SCAN predicts that a neutral H interstitial in TiHfCN (P4/mmm) (32-atom cell) has a density of states within about 0.4 eV of the Fermi level of 0.283 states/eV per atom.
MS2 gives tetragonal Ba2CaOPb (P4/mmm) a density of states within about 0.4 eV of the Fermi level of 0.227 states/eV per atom.
DFT (PBEsol) gives the point defect Ti_Ta in orthorhombic Co3MoNi3Ta (Amm2) (1 in 4) a density of states within about 0.4 eV of the Fermi level of 0.791 states/eV per atom.
TPSS gives tetragonal AlNaSi (P4/nmm) a density of states within about 0.4 eV of the Fermi level of 0.138 states/eV per atom.
TPSS predicts that the point defect Sc_Ti (11-fold site) in omega-Ti (5.56% Sc) has a density of states within about 0.4 eV of the Fermi level of 1.141 states/eV per atom.
PBEsol+SOC predicts that TiTaCN (R3m) has a density of states within about 0.4 eV of the Fermi level of 0.336 states/eV per atom.
DFT (PBE) predicts that the point defect W_Ti (6-fold site) in hexagonal C2SiTaTi2 (P-6m2) (25% W) has a density of states within about 0.4 eV of the Fermi level of 0.401 states/eV per atom.
r2SCAN+rVV10 gives the point defect Cu_Pt in trigonal Ga3Pt2 (P-3m1) (1 in 12) (remark: doubtful) a density of states within about 0.4 eV of the Fermi level of 0.218 states/eV per atom.
DFT (r2SCAN) gives orthorhombic NbSi4Y (Amm2) a density of states within about 0.4 eV of the Fermi level of 0.225 states/eV per atom.
DFT (r2SCAN) predicts that hexagonal Sn6V6Y (P6/mmm) has a density of states within about 0.4 eV of the Fermi level of 0.574 states/eV per atom.
DFT (PBE) gives tetragonal BaCuGaP2 (I-4m2) (remark: doubtful) a density of states within about 0.4 eV of the Fermi level of 0.125 states/eV per atom.
DFT (PBEsol) predicts that Be5Au (F-43m) has a density of states within about 0.4 eV of the Fermi level of 0.151 states/eV per atom.
DFT (LDA) predicts that the point defect N_C in CNb2Sn MAX phase (25% N) has a density of states within about 0.4 eV of the Fermi level of 0.524 states/eV per atom.
DFT (PBE) gives kappa-AlCFe3 a density of states within about 0.4 eV of the Fermi level of 0.960 states/eV per atom, a spin polarisation near the Fermi level of -39.03 % and a largest spin moment on one atom of 0.903 μB.
DFT (PBEsol) predicts that tetragonal AgF6PdRb2 (I4/mmm) has a density of states within about 0.4 eV of the Fermi level of 0.286 states/eV per atom.
rev-vdW-DF2 predicts that monoclinic C10Si8SnTa (Pm) has a density of states within about 0.4 eV of the Fermi level of 0.146 states/eV per atom.